DFT results

When monoclinic BiYRb₂S₄ in P2/m, monoclinic is calculated with r2SCAN+rVV10 shifted to the HSE06 gap, the threshold energy for direct absorption of 1 per micrometer is 3.11 eV, the calculated absorption threshold measured from the band-gap energy is 0.37 eV, the threshold energy for direct absorption of 10 per micrometer is 3.67 eV, the 589 nm absorption coefficient due to k-conserving transitions is 0.00 per μm and the ideal solar cell efficiency η (thickness L = 0.5 μm, direct absorption) is 3.2 %.

We ran r2SCAN+U+rVV10 shifted to the HSE06 gap on CsTmMnCl6 in P312 (remark: 4f levels left out) and found that its threshold energy for direct absorption of 1 per micrometer is 5.86 eV, its calculated absorption threshold measured from the band-gap energy is 0.32 eV, its threshold energy for direct absorption of 10 per micrometer is 6.83 eV, its 589 nm absorption coefficient due to k-conserving transitions is 0.00 per μm and its ideal solar cell efficiency η (thickness L = 0.5 μm, direct absorption) is 0.0 %.

When monoclinic Ca₅SrSe₆ in C2/m, monoclinic is calculated with r2SCAN+rVV10 shifted to the HSE06 gap, the threshold energy for direct absorption of 1 per micrometer is 3.86 eV, the calculated absorption threshold measured from the band-gap energy is 0.88 eV, the threshold energy for direct absorption of 10 per micrometer is 3.99 eV, the 589 nm absorption coefficient due to k-conserving transitions is 0.00 per μm and the ideal solar cell efficiency η (thickness L = 0.5 μm, direct absorption) is 0.1 %.

We ran r2SCAN shifted to the HSE06 gap on SrSbAsO6 in P312 and found that its threshold energy for direct absorption of 1 per micrometer is 5.50 eV, its calculated absorption threshold measured from the band-gap energy is 0.45 eV, its threshold energy for direct absorption of 10 per micrometer is 5.97 eV, its 589 nm absorption coefficient due to k-conserving transitions is 0.00 per μm and its ideal solar cell efficiency η (thickness L = 0.5 μm, direct absorption) is 0.0 %.

When orthorhombic CdTl₂CsF₅ in Immm, orthorhombic is calculated with r2SCAN shifted to the HSE06 gap, the threshold energy for direct absorption of 1 per micrometer is 4.92 eV, the calculated absorption threshold measured from the band-gap energy is 0.39 eV, the threshold energy for direct absorption of 10 per micrometer is 5.08 eV, the 589 nm absorption coefficient due to k-conserving transitions is 0.00 per μm and the ideal solar cell efficiency η (thickness L = 0.5 μm, direct absorption) is 0.0 %.

We ran r2SCAN+U shifted to the HSE06 gap on monoclinic NiCu₂Cs₂F₆ in C2/m, monoclinic and found that its threshold energy for direct absorption of 1 per micrometer is 3.52 eV, its calculated absorption threshold measured from the band-gap energy is 0.25 eV, its threshold energy for direct absorption of 10 per micrometer is 3.83 eV, its 589 nm absorption coefficient due to k-conserving transitions is 0.00 per μm and its ideal solar cell efficiency η (thickness L = 0.5 μm, direct absorption) is 1.4 %.

We ran r2SCAN shifted to the HSE06 gap on Hf3O3N2 in Cmc21 and found that its threshold energy for direct absorption of 1 per micrometer is 4.68 eV, its calculated absorption threshold measured from the band-gap energy is 0.09 eV, its threshold energy for direct absorption of 10 per micrometer is 4.97 eV, its 589 nm absorption coefficient due to k-conserving transitions is 0.00 per μm and its ideal solar cell efficiency η (thickness L = 0.5 μm, direct absorption) is 0.0 %.

We ran r2SCAN+U shifted to the HSE06 gap on triclinic MgCr₂Sb₂P₄O₁₆ in P1̄, triclinic and found that its threshold energy for direct absorption of 1 per micrometer is 3.65 eV, its calculated absorption threshold measured from the band-gap energy is 0.16 eV, its threshold energy for direct absorption of 10 per micrometer is 5.75 eV, its 589 nm absorption coefficient due to k-conserving transitions is 0.00 per μm and its ideal solar cell efficiency η (thickness L = 0.5 μm, direct absorption) is 0.7 %.

When Li2Si2O5 in Ccc2 is calculated with r2SCAN shifted to the HSE06 gap, the threshold energy for direct absorption of 1 per micrometer is 7.49 eV, the calculated absorption threshold measured from the band-gap energy is 0.36 eV, the threshold energy for direct absorption of 10 per micrometer is 8.98 eV, the 589 nm absorption coefficient due to k-conserving transitions is 0.00 per μm and the ideal solar cell efficiency η (thickness L = 0.5 μm, direct absorption) is 0.0 %.

We ran r2SCAN+U shifted to the HSE06 gap on monoclinic UNdBa₂O₆ in C2/m, monoclinic (remark: 4f levels left out) and found that its threshold energy for direct absorption of 1 per micrometer is 5.47 eV, its calculated absorption threshold measured from the band-gap energy is 1.57 eV, its threshold energy for direct absorption of 10 per micrometer is 5.69 eV, its 589 nm absorption coefficient due to k-conserving transitions is 0.00 per μm and its ideal solar cell efficiency η (thickness L = 0.5 μm, direct absorption) is 0.0 %.

When orthorhombic RbSF₅ in Pnma, orthorhombic is calculated with r2SCAN shifted to the HSE06 gap, the threshold energy for direct absorption of 1 per micrometer is 6.66 eV, the calculated absorption threshold measured from the band-gap energy is 0.10 eV, the threshold energy for direct absorption of 10 per micrometer is 7.06 eV, the 589 nm absorption coefficient due to k-conserving transitions is 0.00 per μm and the ideal solar cell efficiency η (thickness L = 0.5 μm, direct absorption) is 0.0 %.

We ran r2SCAN shifted to the HSE06 gap on CaAlO(BO3) in Ccc2 and found that its threshold energy for direct absorption of 1 per micrometer is 7.00 eV, its calculated absorption threshold measured from the band-gap energy is 0.41 eV, its threshold energy for direct absorption of 10 per micrometer is 8.24 eV, its 589 nm absorption coefficient due to k-conserving transitions is 0.00 per μm and its ideal solar cell efficiency η (thickness L = 0.5 μm, direct absorption) is 0.0 %.

When orthorhombic MnCO₃ in Pnma, orthorhombic is calculated with r2SCAN+U shifted to the HSE06 gap, the threshold energy for direct absorption of 1 per micrometer is 5.52 eV, the calculated absorption threshold measured from the band-gap energy is 0.11 eV, the threshold energy for direct absorption of 10 per micrometer is 5.83 eV, the 589 nm absorption coefficient due to k-conserving transitions is 0.00 per μm and the ideal solar cell efficiency η (thickness L = 0.5 μm, direct absorption) is 0.0 %.

We ran r2SCAN shifted to the HSE06 gap on triclinic Er₂Te₄SO₁₄ in P1̄, triclinic (remark: 4f levels left out) and found that its threshold energy for direct absorption of 1 per micrometer is 5.00 eV, its calculated absorption threshold measured from the band-gap energy is 0.11 eV, its threshold energy for direct absorption of 10 per micrometer is 5.27 eV, its 589 nm absorption coefficient due to k-conserving transitions is 0.00 per μm and its ideal solar cell efficiency η (thickness L = 0.5 μm, direct absorption) is 0.0 %.

When CH4N4O2 in Fdd2 is calculated with r2SCAN+rVV10 shifted to the HSE06 gap, the threshold energy for direct absorption of 1 per micrometer is 4.73 eV, the calculated absorption threshold measured from the band-gap energy is 0.28 eV, the threshold energy for direct absorption of 10 per micrometer is 4.75 eV, the 589 nm absorption coefficient due to k-conserving transitions is 0.00 per μm and the ideal solar cell efficiency η (thickness L = 0.5 μm, direct absorption) is 0.0 %.

When monoclinic CaPb₂B₂O₆ in C2/m, monoclinic is calculated with r2SCAN shifted to the HSE06 gap, the threshold energy for direct absorption of 1 per micrometer is 3.71 eV, the calculated absorption threshold measured from the band-gap energy is 0.35 eV, the threshold energy for direct absorption of 10 per micrometer is 4.25 eV, the 589 nm absorption coefficient due to k-conserving transitions is 0.00 per μm and the ideal solar cell efficiency η (thickness L = 0.5 μm, direct absorption) is 0.5 %.